Simulation summary

| Crystal | Symmetry | System | measured | Method | Remark | Energy of formation [eV per atom] |
|---|---|---|---|---|---|---|
| Ca<sub>2</sub>PbBr<sub>6</sub> | C2/m | - | - | SevenNet-l3i5+D3(BJ) (machine-learned potential) | - | -1.90 |
| Sc<sub>6</sub>CuSe<sub>2</sub> | P-62m | - | - | MACE-MPA-0 (machine-learned potential) | - | -0.72 |
| Pd<sub>2</sub>Te<sub>2</sub>SeS | P3m1 | - | - | HSE06+D3(BJ) | doubtful: it includes the strain energy of another functional's geometry | -0.37 |
| NbV<sub>5</sub>CoRh | Pmm2 | - | - | PBEsol | - | -0.22 |
| RuNiSi | P3m1 | - | - | PBEsol | - | -0.48 |
| In<sub>4</sub>GaAs<sub>5</sub> | I-4 | - | - | PBEsol | - | -0.22 |
| Fe<sub>5</sub>CoRh<sub>2</sub> | I4/mmm | - | - | LDA | - | 0.09 |
| SrPd<sub>2</sub>InSi | P4/nmm | - | - | r²SCAN | - | -0.76 |
| TaNb<sub>2</sub>Mo<sub>3</sub> | P4/mmm | - | - | r2SCAN-L | doubtful: it includes the strain energy of another functional's geometry | -0.15 |
| TaTiNi<sub>10</sub> | C2/m | - | - | PBEsol | - | -0.29 |
| β-zinc diphosphide | - | - | ZnP2 (tetragonal, P41212): formation enthalpy -101.7 kJ/mol (298 K) | PBEsol | - | -0.24 |
| Ti<sub>3</sub>Ta<sub>4</sub>NbC<sub>4</sub> | P3m1 | - | - | PBEsol | - | -0.65 |
| TiTa<sub>2</sub>Si<sub>5</sub>Ge | C2 | - | - | r²SCAN | - | -0.44 |
| FeCo3Ni8 | P-31m | - | - | HSE06 | doubtful: it includes the strain energy of another functional's geometry | -0.07 |
| Cd<sub>2</sub>GeAs<sub>4</sub> | Pnma | - | - | PET-OMAD-S (machine-learned potential) | - | -0.05 |
| Zr5Rh4Cu | P4/mmm | - | - | PBEsol | - | -0.63 |
| BaPdP | P-6m2 | - | - | LDA | doubtful: it includes the strain energy of another functional's geometry | -0.99 |
| Pd<sub>3</sub>Au<sub>7</sub> | C2/m | - | - | r²SCAN | - | -0.10 |
| Gd6MoO12 | R-3 | - | - | r²SCAN | doubtful: it includes the strain energy of another functional's geometry | -3.50 |
| Sc<sub>8</sub>Te<sub>7</sub>Se<sub>5</sub> | P1 | - | - | MACE-MPA-0 (machine-learned potential) | - | -1.44 |
| Cs<sub>3</sub>ClBr<sub>2</sub> | P-3m1 | - | - | PBEsol+D3(BJ) | doubtful: it includes the strain energy of another functional's geometry | -2.24 |
| L21 TiRu<sub>2</sub>Si | - | - | - | PET-MAD-S 1.6 (machine-learned potential) | - | -0.98 |
| Mo₂SSeTe₂ | Cm, #8 | 2D form, 1 layer | - | r2SCAN+D3(BJ) | - | -0.50 |
| La<sub>2</sub>AgSi | P2<sub>1</sub>/m | - | - | r2SCAN+rVV10 | - | -0.50 |